Calculated properties

Formula  Symmetry  Functional  Result  observed
FeBiCs$_{4}$O$_{6}$  Amm2  r2SCAN+U  largest site-resolved magnetic moment 3.69 Bohr magnetons; magnetisation μ$_{0M}$ 0.00 T; energy change from FM to the most stable non-FM ordering -6 meV per magnetic atom  -
TiTa2  P-3m1  r2SCAN+rVV10  largest site-resolved magnetic moment 0.42 Bohr magnetons; magnetisation μ$_{0M}$ 0.00 T; spin polarization ratio at the Fermi energy (absolute value) 0.00 %; energy change from FM to the most stable non-FM ordering -7 meV per magnetic atom  -
Heusler Co2MnSi  Fm-3m  DFT (r2SCAN)  largest site-resolved magnetic moment 3.09 Bohr magnetons; magnetisation μ$_{0M}$ 1.33 T; spin polarization ratio at the Fermi energy (absolute value) 100 %; energy change from FM to the most stable non-FM ordering 179 meV per magnetic atom  ordered moment = 3.57 μB (Heusler, for Mn), saturation magnetisation = 1.256 T (L21)
VMg$_{4}$O$_{5}$  C2/m  r2SCAN+U  largest site-resolved magnetic moment 2.20 Bohr magnetons; magnetisation μ$_{0M}$ 0.00 T; energy change from FM to the most stable non-FM ordering -142 meV per magnetic atom  -
VO2(M1)  P21/c  DFT (r2SCAN)  largest site-resolved magnetic moment 0.86 Bohr magnetons; magnetisation μ$_{0M}$ 0.40 T; spin polarization ratio at the Fermi energy (absolute value) 100 %; energy change from FM to the most stable non-FM ordering 55 meV per magnetic atom  -
Fe$_{16}$MnV$_{2}$Ti$_{5}$Si$_{8}$  I4/mmm  DFT (r2SCAN)  largest site-resolved magnetic moment 3.46 Bohr magnetons; magnetisation μ$_{0M}$ 0.16 T; spin polarization ratio at the Fermi energy (absolute value) 95 %; energy change from FM to the most stable non-FM ordering 17 meV per magnetic atom  -
Fe2GeN3  Cmc21  DFT (r2SCAN)  largest site-resolved magnetic moment 3.24 Bohr magnetons; magnetisation μ$_{0M}$ 0.00 T; spin polarization ratio at the Fermi energy (absolute value) 0.00 %; energy change from FM to the most stable non-FM ordering -277 meV per magnetic atom  -
CuAgO$_{2}$  R$\bar{3}$m  r2SCAN+U  largest site-resolved magnetic moment 0.96 Bohr magnetons; magnetisation μ$_{0M}$ 0.00 T; energy change from FM to the most stable non-FM ordering -10 meV per magnetic atom  -